{"formula": "clean (110) facet of W", "case": "reaction HfCp(NMe2)3 → C11H22HfN3* + H* (by C-H scission; HfCp(NMe2)3 = (cyclopentadienyl)tris(dimethylamido)hafnium) at a full inhibitor layer of ethanethiol (bound by EtSH → C2H5S* + ½ H2; 6.1 per nm²), simulation cell cross-section 1.48 nm²", "xc": "r2SCAN+rVV10", "remark": "an unconfirmed saddle", "transition-state Bader charge of the reacting W atom [e]": 0.20, "transition-state Bader charge of the reacting C atom [e]": 0.50, "transition-state Bader charge of the reacting H atom [e]": -0.24}